Simulation summary

anatase TiO2(101) after O-to-F exchange of 7.8 O atoms/nm² (2 F per O removed), starting from the clean surface, reaction O(surface) + 2 HF(g) → 2 F(surface) + H2O(g), simulation cell with a 1.16 nm² cross-section parallel to the surface
functional: rev-vdW-DF2//r2SCAN+rVV10
remark: not checked against measurements; a rebuilt layer, which a real surface needn't reach
mean reaction energy (from zero up to this coverage): -1.11 eV
mean reaction energy (from 5.2 per nm² up to this coverage): -0.72 eV

elementary step Mo(NH3)F* → Mo(NH2)(HF)* on β-Mo2N(001) with Mo/N termination
functional: harmonic transition-state theory on r2SCAN+rVV10//rev-vdW-DF2
remark: the same calculation in rev-vdW-DF2 missed its lab check on barriers; probably too high; no saddle, and the path may rise further
log10 of the forward rate constant in s⁻¹ (200 °C): -5.2
log10 of the forward rate constant in s⁻¹ (300 °C): -1.7
log10 of the forward rate constant in s⁻¹ (400 °C): 0.7
log10 of the backward rate constant in s⁻¹ (300 °C): 7.5

O vacancy near the interface of HfO2 on SiO2 on Si(001), 0.1 Å into the amorphous HfO2 from interface 2, the first interface of SiO2 with HfO2, at a site bonded to 2 Hf + 1 Si
functional: r²SCAN
remark: one site in one model; one charge is only metastable; the glass itself may hold the carrier; a nearby site is lower; a lower state of another sort isn't counted; not converged with the cell's size; the same calculation in HSE06 missed its lab check
transition level above valence band of Si (0/-1): 1.18 eV

diamond cubic Si (Fd-3m), Cr on Si's site, charge 0, spin 1, about Td symmetry
functional: DD-PBE0 on HSE06 geometries
remark: may be spin-contaminated
net spin on all the Cr atoms: 3.00 electrons
net spin on all the Si atoms: -1.00 electrons

wurtzite ZnO (P63mc), interstitial H, charge +1, atom: Zn with 4 O at 1.91 to 2.26 Å and 3 Zn at 2.74 Å, 2.1 Å from the defect
functional: r²SCAN
Bader charge of Zn (ground state): 1.22 e
change in the Bader charge of Zn (from the perfect crystal): -0.05 e

the asymmetric 111° grain boundary (1 0 1)/(-5 -3 1) in MnP-type NiSi
functional: r²SCAN
excess volume per area: 0.03 Å
shortest Si-Si distance: 2.34 Å
shortest Si-Ni distance: 2.17 Å
shortest Ni-Ni distance: 2.40 Å

zinc blende AlN with Mg on 8.33% of the cation sites and Ti on 8.33% of the cation sites, stress-free, one quasi-random Al40Mg4Ti4N48 cell
functional: r2SCAN+rVV10
effective coordination number of Al: 4.0
mean bond length of Al: 1.894 Å
effective coordination number of Ti: 4.0
mean bond length of Ti: 1.916 Å
effective coordination number of Mg: 4.0
mean bond length of Mg: 2.041 Å

reaction Ir(acac)(CO)2* → Ir(acac)(CO)* + CO* on Ir(111) precovered with 6.2 CH3 per nm², 1.61 nm² cell, acac: acetylacetonate
functional: RPBE//rev-vdW-DF2
energy of the transition state relative to the gas-phase reactant: 1.50 eV
energy of the transition state less that on the clean surface, both relative to the gas: 1.68 eV

α-Al2O3(0001), hydroxylated, 15.3 bridging OH groups/nm², reaction O-H* + O-SiHCl2* → (O)2SiHCl* + HCl (later ligand exchange; following O-H* + SiHCl3 → O-SiHCl2* + HCl; the grafted Si is bonded to one O of the surface), cell cross-section 1.37 nm² parallel to the surface
functional: r2SCAN+rVV10
remark: this method missed its lab check on barriers
activation barrier: 0.48 eV
reverse barrier (from the adsorbed products): 0.18 eV
overall barrier (largest rise from any state to a later one, desorption included): 0.64 eV

free-standing (001) slab of polar orthorhombic (Pca21) HfO2 with 6 cation layers, polar axis c, 1×2 cell, with 2 × (OH⁻ added on the positive face and H⁺ added on the negative face), doped with 1 Y for Hf and 1 interstitial H per 52 Å² cell, dopants in the outermost cation layer at the polarization's negative face
functional: r2SCAN+rVV10
remark: not checked against measurements
mean effective coordination number of Y: 5.1
mean bond length of Y: 2.246 Å
mean Bader charge of Y: 2.25 e
shortest distance from Y to H: 3.21 Å
mean change in the bond vectors far from the dopants: 0.01 Å

gas-phase dissociative ionization e⁻ + Si(CH2Ph)Cl3 → Si(CH2Ph)Cl2⁺ (rearranged) + Cl + 2 e⁻
functional: B2GP-PLYP-D3(BJ)//ωB97X-D3(BJ)
remark: not checked against measurements
thermochemical threshold energy at 0 K: 11.48 eV

bond scission of adsorbed CF3C(O)2CHC(O)CF(O)O that gives CF3C(O)2CHC(O)CFO* and O* on copper (111)
functional: harmonic transition-state theory on rev-vdW-DF2
remark: this method missed its lab check on barriers
log10 of the forward rate constant in s⁻¹ (200 °C): 11.1
log10 of the forward rate constant in s⁻¹ (300 °C): 11.4
log10 of the forward rate constant in s⁻¹ (400 °C): 11.7
log10 of the backward rate constant in s⁻¹ (300 °C, per site at unit coverages): 5.9

HfO2 (T phase, P42/nmc symmetry), on a (101) polar-phase template at 0% epitaxial strain, each phase in its own minimum-energy orientation
functional: r²SCAN
remark: the same calculation in r2SCAN+rVV10 missed its lab check; functionals disagree widely
mean static permittivity (at fixed strain): 104.7
static permittivity normal to the film (at fixed strain, with its fourfold axis at about 45° to the film's normal): 86.9
lowest principal static permittivity (at fixed strain): 16.6
middle principal static permittivity (at fixed strain): 140.7
highest principal static permittivity (at fixed strain): 156.6

amorphous Ga2O3, Ga atom (bonded to 4 O; 2.95 Å from the defect) at interstitial H (charge -1; as a hydroxyl; nearest metals Ga at 2.6 Å, Ga at 2.6 Å, Ga at 2.8 Å, Ga at 2.9 Å and Ga at 3.1 Å)
functional: LAK on r2SCAN geometries
remark: such values missed their lab check; a learned potential made the glass; metals trap two of the electrons, and in HSE06 such forms are almost never as stable as charge +1; includes a lasting rearrangement of the glass; the sign means little, as η is near 1
quadrupole coupling C_Q of ⁷¹Ga: -23.3 MHz

amorphous In-Ga-Zn oxide (In:Ga:Zn = 3:1:2), Zn atom (neighbours O at 1.88, 1.97, 1.98 and 2.05 Å; nearest metal Zn at 2.78 Å), defect-free, quenched sample 2
functional: LAK ΔSCF on r2SCAN geometries
remark: not checked against measurements; a learned potential made the glass
core-level Zn 2p binding-energy shift (relative to its element's mean in the defect-free film): -0.06 eV

bare (110) face of RuAl, surface Ru atom (bonded to 6 Al and 4 Ru, and to 2 Cl of the adsorbate; 0.2 Å above the adsorbate-free surface's top heavy atom) beside reacted SOCl2 (split into OS (on Al and Ru) and 2 × Cl (on Al and Ru)), adsorption density 1.00 nm⁻²
functional: r2SCAN+rVV10
remark: other products may be lower
shortest bond length Ru-Al: 2.59 Å
longest bond length Ru-Al: 2.71 Å
shortest bond length Ru-Ru: 2.93 Å
longest bond length Ru-Ru: 3.11 Å
shortest bond length Ru-Cl (to the adsorbate): 2.50 Å
longest bond length Ru-Cl (to the adsorbate): 2.52 Å

solid C12H26Br2GeN2 (SMILES CC1C(C)[N](C(C)(C)C)[Ge]([Br])([Br])[N]1C(C)(C)C), ordered model of a disordered molecular solid, space group P21/c, 4 formula units in the primitive cell, assumed isostructural with the silicon analog
functional: rev-vdW-DF2
mean Ge-Br bond length: 2.358 Å
mean Ge-N bond length: 1.813 Å
shortest intermolecular H-H contact: 2.13 Å
shortest intermolecular Br-Br contact: 3.56 Å
shortest intermolecular Br-H contact: 2.90 Å

Mo(110) with one threefold-site O atom per two top-layer Mo atoms (2×1 periodicity), surface Mo atom (bonded to 2 O and 10 Mo, and to F of the adsorbate; 1.1 Å below the adsorbate-free surface's top heavy atom; one of 3 alike) beside reacted SF6 (split into F3S (on O) and 3 × F (on Mo)), adsorption density 0.89 nm⁻²
functional: r2SCAN+rVV10
remark: other products may be lower
shortest bond length Mo-O: 2.01 Å
longest bond length Mo-O: 2.08 Å
shortest bond length Mo-Mo: 2.62 Å
longest bond length Mo-Mo: 3.21 Å
bond length Mo-F (to the adsorbate): 2.15 Å

gas-phase reaction Co(EtCp)2 → Co + [CH3][CH2][C]1[CH][CH][CH]([CH]2[CH][CH][CH][C]2[CH2][CH3])[CH]1
functional: optB88-vdW//PBE0-D3(BJ)
remark: not checked against measurements; a ground state's spin is unsure
reaction enthalpy at 298 K: 480.5 kJ/mol

fragmentation of surface-bound SiIN(C(CH3)(NCH(CH3)2))(CH(CH3)2) into surface-bound SiN(C(CH3)(NCH(CH3)2))(CH(CH3)2) and one I adatom on silicon-terminated NiSi2(111)
functional: harmonic transition-state theory on r2SCAN+rVV10//rev-vdW-DF2
remark: the same calculation in rev-vdW-DF2 missed its lab check on barriers
log10 of the forward rate constant in s⁻¹ (200 °C): 9.5
log10 of the forward rate constant in s⁻¹ (300 °C): 10.1
log10 of the forward rate constant in s⁻¹ (400 °C): 10.5
log10 of the backward rate constant in s⁻¹ (300 °C, per site at unit coverages): 7.0

second transition state in the aqueous cleavage of the Si-O bond of Si(OH)3-OGa(OH)2(H2O) (a cluster model of a silicate of Ga) by H3PO4, 3 further explicit waters, etchant at 1 mol/L, associative path; at this point: Si-O breaks
functional: ωB97M-V/SMD//B3LYP-D4
Si-O Wiberg bond order (bond to the leaving group): 0.19
intrinsic atomic orbital charge on the central Si: 1.92 e
intrinsic atomic orbital charge on the leaving O: -0.85 e

*CH3C(CH3)NCH → *CH3C(CH2)NCH + *H on CoSi2(111) (Si-terminated)
functional: RPBE//rev-vdW-DF2
activation barrier from the adsorbed reactant: 1.21 eV

the aqueous cleavage of the Si-N bond of Si(NH2)3-N(SiH3)2 (a cluster model of silicon nitride) by water (helped by NH4⁺), 3 further explicit waters, etchant at 1 mol/L, associative path
functional: ωB97M-V/C-PCM//B3LYP-D4
remark: this method missed its lab check; the change with temperature is unreliable; probably overstates the barrier, as another protonated group would leave first; another path, with a much lower barrier, may be taken instead; ωB97M-V's Si-N barriers are far below those from measured etch rates
log10 of the Eyring rate per bond in s⁻¹ (80 °C, 1 mol/L of etchant): 0.0

α-quartz SiO2 (#154), selenium dopant on an oxygen site (Se_O)
functional: HSE06
remark: the host's gap may be too narrow
transition level above valence band (+1/0): 2.12 eV
transition level below conduction band (+1/0): 5.71 eV